First-principles data

Crystal  Symmetry  Case  Functional  Remark  Result
InAl2As3  P3m1  (11-20)-oriented surface, d_slab = 4.1 Å  HSE06@PBE  -  calculated smallest direct gap 2.600 eV
Li3PSe2S2  Fmm2  -  SevenNet-0+D3(BJ) (machine-learned potential)  -  shear modulus (Hill average) 5.90 GPa; Young's modulus (Hill average) 16.52 GPa; highest zone-centre vibration of the computed cell 451.4 cm⁻¹; energy of mixing from Li3PS4 and Li3PSe4 in the I-42m structure 5.453 meV/atom; Poisson's ratio (Hill average) 0.399; longitudinal speed of sound in a polycrystal 3.533 km/s
KLaTi2O6  P4/mmm  neutral vacant titanium site, vs. pure elements, 40 atoms/cell  r²SCAN  doubtful: it includes the strain energy of another functional's geometry  defect formation energy 16.00 eV
Bi2O2Se (bismuth oxyselenide)  I4/mmm  neutral vacant bismuth site, vs. pure elements, 25 atoms/cell  SevenNet-l3i5 (machine-learned potential)  -  defect formation energy 3.64 eV
2H-tungsten diselenide  P6_3/mmc  neutral vacant selenium site, Se-rich environment, 24 atoms per supercell  GGA-PBE  doubtful: it includes the strain energy of another functional's geometry  defect formation energy 2.82 eV
Zr5Te4  I4/m  -  r²SCAN  -  density of states within about 0.2 eV of the Fermi level 0.584 states/eV per atom
Mg3P2 (magnesium phosphide)  P-3m1  (11-20)-oriented surface, d_slab = 12.4 Å  GGA-PBE  -  ionization potential 4.29 eV
Sc10InGaN12  C2/m  -  PET-OMAD-S (machine-learned potential)  -  energy of formation -1.73 eV per atom
Al4P2AsSb  R3m  (11-20)-oriented surface, d_slab = 4.0 Å  GGA-PBEsol  -  electron affinity 3.80 eV
TiC2O6  C222  -  B3LYP  -  calculated band gap 4.55 eV
Al5InTeSe3S2  -  sheet  GGA-PBEsol  doubtful: the cell and its end members may not have kept one structure  energy of mixing from In6TeSe3S2 and Al6TeSe3S2 as such sheets -1.246 meV/atom
Fe  I4/mmm  neutral O interstitial, 32-atom cell, from the pure elements  GGA-PBE  doubtful  defect formation energy -0.17 eV